Mg/Ge co-substituted wurtzite AlN with cation-site fractions of 25% Mg and 25% Ge, stress-free, one quasi-random Al24Mg12Ge12N48 cell, single domain; HSE06 (remark: not checked against measurements); elastic stiffness coefficient c11 (Voigt notation) 337 GPa; elastic stiffness coefficient c12 (Voigt notation) 123 GPa; elastic stiffness coefficient c13 (Voigt notation) 98 GPa; elastic stiffness coefficient c33 (Voigt notation) 327 GPa; elastic stiffness coefficient c44 (Voigt notation) 102 GPa
Al,Ta-codoped polar orthorhombic ZrO2 (Pca2₁) with 6.25% Al and 6.25% Ta on the cation sites, (001) film at 0% biaxial strain, one quasi-random Zr28Al2Ta2O64 cell; r²SCAN+rVV10; cell volume normalised by the number of cation sites 33.45 Å^3; avg. polar displacement of anions vs. ideal fluorite lattice sites 0.249 angstrom; mean of the two in-plane normal stresses (positive in tension) 0.0 GPa
glassy InGaZnO4, O atom (neighbours Ga at 1.94 Å (which has 4 O), Zn at 1.98 Å (5 O), In at 2.16 Å (6 O), In at 2.17 Å (6 O); 2.43 Å from the defect) at interstitial H (charge -1; as H on metal; nearest metals Ga at 1.6 Å, Zn at 1.8 Å, Ga at 2.9 Å, In at 3.0 Å and Ga at 3.2 Å); r²SCAN (remark: not checked against measurements; a learned potential made the glass; usually not the lowest form at this charge; without the cell's charged background, about 0.2 eV higher per unit of positive charge; with the core hole its sign may differ); initial-state O 1s binding energy relative to the average for oxygen in the defect-free film 0.02 eV; initial-state O 1s core-level shift (CLS) from the same atom's binding energy in the pristine structure -0.62 eV
aqueous reaction H2O + H12Si6 (SMILES [SiH2]1[SiH2][SiH2][SiH2][SiH2][SiH2]1) → SiH2(OH)(SiH2SiH2SiH2SiH2SiH3), undissociated molecules at 1 mol/L in pure water, no explicit solvent; ωB97M-V/SMD//B3LYP-D4 (remark: checked against only a few measurements); reaction Gibbs energy ΔrG at 25 °C -40.9 kJ mol⁻¹; ΔrE (electronic) -63.2 kJ mol⁻¹
a-Si3N4 with 4.3 NH2/nm² and 4.3 NH/nm², reaction [C2H3O2]* + Mo(cht)(CO)3 → [C2H3O2]Mo(cht)(CO)2* + CO (Mo(cht)(CO)3 = tricarbonyl(cycloheptatriene)molybdenum) at a full inhibitor layer of acetic acid (bound by AcOH + NH2* → C2H3O2* + NH3; 4.3 per nm²), 1.16 nm² cell; rev-vdW-DF2//r²SCAN+rVV10 (remark: not checked against measurements; its edge-sharing tetrahedra may be unusually reactive; one patch of a glass that a learned potential made; the slab has a lower form); reaction energy with the products still adsorbed, referenced to the separated reactants 0.69 eV; ΔE_rxn (separated reactants → separated products) 0.86 eV
CuAl (C2/m), W on Al's site, the 4i Al site whose nearest neighbor is Cu at 2.50 Å, cell with β = 125°; r²SCAN; Ω_rel (supercell size: 240 sites) 2.4 Å^3; shortest defect–Cu distance 2.54 angstrom; off-center displacement of the W defect atom 0.08 angstrom; Bader charge on the W point-defect atom -0.14 e
hydrogenated amorphous silicon carbon nitride (SiCN:H) with 39 at.% H (model composition Si36N22C28H54), reaction Si-C + HBr → Si-Br + H-C of one molecule with one Si-C bond, at one 1.87 Å bond picked for a low product, with the attacked Si bonded to 1 H, 1 N and 2 C, and the leaving C to 4 Si at angles of 104°, 108° and 129° to the bond; r²SCAN+rVV10 (remark: barely checked against measurements; the glass is a bond-switching model; probably about 0.2 eV too low, to judge by coupled cluster on molecules; the highest of 2 saddles); transition-state energy relative to the gas-phase molecule and pristine glass 0.92 eV; activation energy relative to the molecule's lowest-energy state next to the bond 1.36 eV
gas-phase dissociation SbH2(NEtMe) → SbH2 + NEtMe; PBE0-D3(BJ)//ωB97X-D3(BJ) (remark: not checked against measurements); bond dissociation energy at 0 K 1.91 eV
adlayer of RuCp on Al-terminated RuAl(100), 1.07 nm² cell; r²SCAN+rVV10//rev-vdW-DF2 (remark: not checked against measurements; at best metastable in rev-vdW-DF2; a forced packing, past saturation); ΔEf per adsorbate at 4.7 nm^-2 vs. Ru(s), CH4(g), H2(g), mean 6.58 eV
amorphous multicomponent oxide with In, Ga and Zn cations in a mole ratio of 1:3:2, Zn atom (neighbours O at 1.91, 1.97, 2.00 and 2.31 Å; nearest metal Ga at 2.82 Å; 2.06 Å from the defect) at an O vacancy (charge +1; the missing O was bonded to 2 Ga and 1 Zn; nearest metals Ga at 1.8 Å, Ga at 1.8 Å, Zn at 2.1 Å, Ga at 2.9 Å and Zn at 3.5 Å); LAK on r²SCAN geometries (remark: not checked against measurements; a learned potential made the glass; the isotropic part lacks core polarization; this form is never the stable one in HSE06); isotropic HFCC of ⁶⁷Zn -15.7 MHz; smallest-magnitude principal value of the ⁶⁷Zn hyperfine tensor -7.5 MHz; intermediate-magnitude principal value of the ⁶⁷Zn hyperfine tensor -19.4 MHz; ⁶⁷Zn hyperfine principal value (largest in magnitude) -20.2 MHz
germanium–tungsten neutral-atom pair in isolation, lowest electronic state found, relative to the separate atoms; scalar-relativistic r²SCAN (remark: not checked against measurements; lacks spin-orbit coupling, which matters here); potential energy of interaction with the atoms 1 Å apart 177.9 eV; potential energy of interaction with the atoms 1.1 Å apart 112.2 eV; potential energy of interaction with the atoms 1.2 Å apart 71.44 eV; potential energy of interaction with the atoms 1.3 Å apart 45.51 eV; potential energy of interaction with the atoms 1.4 Å apart 28.28 eV; potential energy of interaction with the atoms 1.5 Å apart 17.07 eV
NH2NH* → NH2N* + H* on Mo(111); rev-vdW-DF2; TS N···H distance (bond cleavage) 1.26 angstrom; ν‡ (magnitude of the imaginary frequency, fixed slab) 949 cm-1; total net Bader charge of the adsorbed species in the TS geometry -0.83 e; ZPVE correction to the forward barrier height -0.21 eV